With AM05, we obtain for the (100) surface of Cu2SnS3 in Cmc21 (17.0 Å film) (remark: doubtful: it includes the strain energy of another functional's geometry) a surface energy per unit area of 0.29 J/m2. With MACE-MPA-0 (machine-learned potential), we obtain for the (101) surface of V4SiSb2 in I4/mcm (4.2 Å film) a surface energy per unit area of 1.33 J/m2. When undoped LaTaN2O (perovskite) is measured, the optical gap is 2.0 eV (powder, from absorption onset wavelength, diffuse reflectance). Calculations on a neutral N vacancy (4-fold site) in LaTaN2O in Pmc21 (40-atom cell) with r2SCAN yield a calculated widest DOS gap near the Fermi level E_F of 1.273 eV and a calculated energy gap between occupied and unoccupied states of 0.000 eV. Calculations on the (001) surface of Li₂SnF₆ (lithium hexafluorostannate) in #136 (thickness t = 9.2 Å) with HSE06 yield a surface energy per unit area of 0.22 J/m2. With r2SCAN, we obtain for a neutral chromium vacancy (V_{Cr}) in niobium tungsten chromium nitride NbWCrN₃ in #8 (supercell of 24 atoms) a near-Fermi-level density of states (DOS, window half-width ≈ 0.4 eV) of 0.165 states/eV per atom, a spin polarization P close to the Fermi level of 34.43 %, a net magnetic moment of the simulation cell (spin only) of 2.128 Bohr magnetons and a maximum local spin moment of 3.123 Bohr magnetons. Calculations on the (001) surface of Rh-Ni-Cu-Al compound Rh₃Ni₂CuAl₆ in #12 (thickness t = 6.2 Å) with r²SCAN+rVV10 (remark: doubtful) yield a near-Fermi-level density of states (DOS, window half-width ≈ 0.2 eV) of 0.425 states/eV per atom. With HSE06, we obtain for the (110) surface of Ba-Hg compound BaHg₂ in #74 (thickness t = 8.6 Å) (remark: doubtful: it includes the strain energy of another functional's geometry) a surface energy per unit area of 0.52 J/m2. Calculations on a gallium-for-manganese substitution (Ga_{Mn}) in manganese cobalt germanide MnCo₂Ge in #225 (1-in-8 replacement) with r2SCAN yield a ΔE_sub of 0.91 eV.